Compound, System, Theory, Remark, Energy with the rutile phase taken as zero [meV per formula unit]
Ca/Ta co-substituted anatase TiO₂ with 1 Ca and 2 Ta on the Ti sublattice per 16 f.u., "lowest arrangement found, stress-free", r2SCAN+rVV10, this method missed its lab check; the rutile cell can't hold a distortion that may lower it; these methods wrongly put other TiO2 phases below rutile, 17.6
"TiO₂ (α-PbO₂ prototype, 12 f.u.) with 2 Mg-for-Ti and 4 Ta-for-Ti substitutions", "lowest arrangement found, stress-free", GGA-PBEsol, the same calculation in r2SCAN+rVV10 missed its lab check; these methods wrongly put other TiO2 phases below rutile; the α-PbO2-type cell's phonons weren't tested, -15.9
anatase TiO2 with 1 Y for Ti and 1 Sb for Ti in 8 formula units, "lowest arrangement found, stress-free", GGA-PBEsol, the same calculation in r2SCAN+rVV10 missed its lab check; these methods wrongly put other TiO2 phases below rutile, -18.7
"TiO₂ (brookite, 1 Zr in place of Ti per 16 f.u. cell)", stress-free, HSE06 on r2SCAN+rVV10 geometries, the same calculation in r2SCAN+rVV10 missed its lab check; these methods wrongly put other TiO2 phases below rutile; the brookite cell's phonons weren't tested, -46.3
anatase polymorph of TiO₂ with 1 O-site vacancy and substitution of 2 Ti by Gd per 8 formula units, "lowest arrangement found, stress-free", r2SCAN+rVV10, this method missed its lab check; the anatase cell is probably only metastable; the anatase cell is partly reconstructed; these methods wrongly put other TiO2 phases below rutile, -130.7
α-PbO2-type TiO2 with 1 Zn for Ti and 2 Sb for Ti in 8 formula units, "lowest arrangement found, stress-free", r2SCAN+rVV10, this method missed its lab check; these methods wrongly put other TiO2 phases below rutile; the α-PbO2-type cell's phonons weren't tested, -21.6
anatase TiO2 with 1 Ba for Ti and 1 O vacancy in 16 formula units, "lowest arrangement found, stress-free", LDA, the same calculation in r2SCAN+rVV10 missed its lab check; the rutile cell is partly reconstructed; the rutile cell can't hold a distortion that may lower it; the anatase cell is partly reconstructed; these methods wrongly put other TiO2 phases below rutile, -28.3
"TiO₂ (α-PbO₂ prototype, 8 f.u.) with 1 Bi-for-Ti and 1 Ta-for-Ti substitutions", "lowest arrangement found, stress-free", LDA, the same calculation in r2SCAN+rVV10 missed its lab check; the α-PbO2-type cell is partly reconstructed; these methods wrongly put other TiO2 phases below rutile; the α-PbO2-type cell's phonons weren't tested, -119.8
baddeleyite-type TiO2 with 2 Hf for Ti in 8 formula units, "one quasi-random cell, stress-free", r2SCAN+rVV10, not checked against measurements; these methods wrongly put other TiO2 phases below rutile; the baddeleyite-type cell's phonons weren't tested, 12.1
brookite TiO2 with 2 Y for Ti and 1 O vacancy in 16 formula units, "lowest arrangement found, stress-free", HSE06 on r2SCAN+rVV10 geometries, the same calculation in r2SCAN+rVV10 missed its lab check; the rutile cell is partly reconstructed; the rutile cell can't hold a distortion that may lower it; the brookite cell is partly reconstructed; these methods wrongly put other TiO2 phases below rutile; the brookite cell's phonons weren't tested, -63.1
"TiO₂ (brookite, 6 Zr in place of Ti per 8 f.u. cell)", "one quasi-random cell, stress-free", r2SCAN+rVV10, this method missed its lab check; the brookite cell is probably only metastable; these methods wrongly put other TiO2 phases below rutile; the brookite cell's phonons weren't tested, -5.3
anatase TiO2 with 2 La for Ti and 1 O vacancy in 16 formula units, "lowest arrangement found, stress-free", GGA-PBEsol, the same calculation in r2SCAN+rVV10 missed its lab check; the rutile cell is partly reconstructed; the rutile cell can't hold a distortion that may lower it; the anatase cell is partly reconstructed; these methods wrongly put other TiO2 phases below rutile, -65.2
brookite TiO2 with 1 Al for Ti and 1 Sb for Ti in 16 formula units, "lowest arrangement found, stress-free", HSE06 on r2SCAN+rVV10 geometries, the same calculation in r2SCAN+rVV10 missed its lab check; these methods wrongly put other TiO2 phases below rutile; the brookite cell's phonons weren't tested, -14.0
"anatase TiO₂:In,V (1 In and 1 V at Ti sites, 8-formula-unit cell)", "lowest arrangement found, stress-free", r2SCAN+rVV10, this method missed its lab check; these methods wrongly put other TiO2 phases below rutile, 34.7
α-PbO2-type TiO2 with 2 Al for Ti and 1 O vacancy in 12 formula units, "lowest arrangement found, stress-free", LDA, the same calculation in r2SCAN+rVV10 missed its lab check; these methods wrongly put other TiO2 phases below rutile; the α-PbO2-type cell's phonons weren't tested, -6.6
"TiO₂ (α-PbO₂ prototype, 8 f.u.) with 2 In-for-Ti and 2 Ta-for-Ti substitutions", "lowest arrangement found, stress-free", LDA, the same calculation in r2SCAN+rVV10 missed its lab check; these methods wrongly put other TiO2 phases below rutile; the α-PbO2-type cell's phonons weren't tested, -98.3
"TiO₂ (α-PbO₂ prototype, 8 f.u.) with 1 Ga-for-Ti and 1 V-for-Ti substitutions", "lowest arrangement found, stress-free", GGA-PBEsol, the same calculation in r2SCAN+rVV10 missed its lab check; these methods wrongly put other TiO2 phases below rutile; the α-PbO2-type cell's phonons weren't tested, -28.5
anatase TiO2 with 1 Y for Ti and 1 F for O in 16 formula units, "lowest arrangement found, stress-free", GGA-PBEsol, the same calculation in r2SCAN+rVV10 missed its lab check; the rutile cell can't hold a distortion that may lower it; these methods wrongly put other TiO2 phases below rutile, -63.1
anatase TiO₂ with scandium replacing 3 of the titanium atoms and 1 scandium interstitial in every 16 formula units, "lowest arrangement found, stress-free", HSE06 on r2SCAN+rVV10 geometries, the same calculation in r2SCAN+rVV10 missed its lab check; the rutile cell can't hold a distortion that may lower it; these methods wrongly put other TiO2 phases below rutile, -39.0
α-PbO₂-type TiO₂ supercell (12 formula units) containing 1 Mg on the Ti sublattice and 1 oxygen vacancy, "lowest arrangement found, stress-free", HSE06 on r2SCAN+rVV10 geometries, the same calculation in r2SCAN+rVV10 missed its lab check; these methods wrongly put other TiO2 phases below rutile; the α-PbO2-type cell's phonons weren't tested, 9.6
α-PbO₂-phase TiO₂ with 1 In on the Ti sublattice and 1 F on the O sublattice per 8-f.u. supercell, "lowest arrangement found, stress-free", HSE06 on r2SCAN+rVV10 geometries, the same calculation in r2SCAN+rVV10 missed its lab check; these methods wrongly put other TiO2 phases below rutile; the α-PbO2-type cell's phonons weren't tested, 0.9
anatase TiO2 with 1 Ca for Ti and 1 O vacancy in 12 formula units, "lowest arrangement found, stress-free", HSE06 on r2SCAN+rVV10 geometries, the same calculation in r2SCAN+rVV10 missed its lab check; the rutile cell is partly reconstructed; the rutile cell can't hold a distortion that may lower it; these methods wrongly put other TiO2 phases below rutile, -149.3
α-PbO₂-phase TiO₂ with 1 Y on the Ti sublattice and 1 F on the O sublattice per 8-f.u. supercell, "lowest arrangement found, stress-free", LDA, the same calculation in r2SCAN+rVV10 missed its lab check; the α-PbO2-type cell is partly reconstructed; these methods wrongly put other TiO2 phases below rutile; the α-PbO2-type cell's phonons weren't tested, -46.8
anatase TiO2 with 4 interstitial H and 1 Ti vacancy in 16 formula units, "lowest arrangement found, stress-free", HSE06 on r2SCAN+rVV10 geometries, the same calculation in r2SCAN+rVV10 missed its lab check; these methods wrongly put other TiO2 phases below rutile, -84.5
anatase polymorph of TiO₂ with 1 O-site vacancy and substitution of 2 Ti by Dy per 16 formula units, "lowest arrangement found, stress-free", HSE06 on r2SCAN+rVV10 geometries, the same calculation in r2SCAN+rVV10 missed its lab check; the rutile cell is partly reconstructed; the rutile cell can't hold a distortion that may lower it; the anatase cell is probably only metastable; these methods wrongly put other TiO2 phases below rutile, -80.1
"TiO₂ (anatase, 8 f.u.) with In on 1 of the Ti sites and 1 H in interstitial positions", "lowest arrangement found, stress-free", GGA-PBEsol, the same calculation in r2SCAN+rVV10 missed its lab check; these methods wrongly put other TiO2 phases below rutile, -11.3
α-PbO2-type TiO2 with 4 Al for Ti and 4 Sb for Ti in 8 formula units, "lowest arrangement found, stress-free", LDA, the same calculation in r2SCAN+rVV10 missed its lab check; these methods wrongly put other TiO2 phases below rutile; the α-PbO2-type cell's phonons weren't tested, 1.5
Sc/Sb co-substituted anatase TiO₂ with 2 Sc and 2 Sb on the Ti sublattice per 8 f.u., "lowest arrangement found, stress-free", LDA, the same calculation in r2SCAN+rVV10 missed its lab check; these methods wrongly put other TiO2 phases below rutile, 44.4
"TiO₂ (α-PbO₂ prototype, 16 f.u.) with 1 N-for-O and 1 F-for-O substitutions", "lowest arrangement found, stress-free", LDA, the same calculation in r2SCAN+rVV10 missed its lab check; these methods wrongly put other TiO2 phases below rutile; the α-PbO2-type cell's phonons weren't tested, -22.1
α-PbO₂-structured TiO₂ with 3 Ge replacing Ti for every 8 formula units, "one quasi-random cell, stress-free", GGA-PBEsol, the same calculation in r2SCAN+rVV10 missed its lab check; these methods wrongly put other TiO2 phases below rutile; the α-PbO2-type cell's phonons weren't tested, -8.1
α-PbO₂-structured TiO₂ with 6 Hf replacing Ti for every 8 formula units, "one quasi-random cell, stress-free", GGA-PBEsol, the same calculation in r2SCAN+rVV10 missed its lab check; these methods wrongly put other TiO2 phases below rutile; the α-PbO2-type cell's phonons weren't tested, -58.6
"anatase TiO₂:Be,F (1 Be replacing Ti, 2 F replacing O, 8-formula-unit cell)", "lowest arrangement found, stress-free", GGA-PBEsol, the same calculation in r2SCAN+rVV10 missed its lab check; these methods wrongly put other TiO2 phases below rutile, -15.7